At the HSE06 ΔSCF on r2SCAN+rVV10 geometries level, a W atom (in F5W; bonded to 5 F, and to O of the surface) of reacted WF6 (split into F5OW (with O from the slab, with no bond to the surface) and F (on Mg)) on hydroxylated MgO(111), with 13.1 bridging OH per nm² (coverage 1.09 per nm²) (remark: not checked against measurements; other products may be lower; less sure, as electrons probably drifted into a level that the hole pulls down; less sure for a transition metal in a compound) shows a W 4f7/2 core-level shift with respect to W bound to 6 F atoms in gaseous WF6 of -6.19 eV. At the PBEsol ΔSCF on r2SCAN+rVV10 geometries level, a W atom (bonded to 6 F, and to 2 O of the surface) of intact adsorbed WF6 on hydroxylated monoclinic ZrO2(-111), with 4.5 bridging OH per nm² (coverage 0.75 per nm²) (remark: not checked against measurements; a bond of the surface opens; less sure, as electrons probably drifted into a level that the hole pulls down; less sure for a transition metal in a compound) shows a W 4f7/2 core-level shift with respect to W bound to 6 F atoms in gaseous WF6 of -3.72 eV.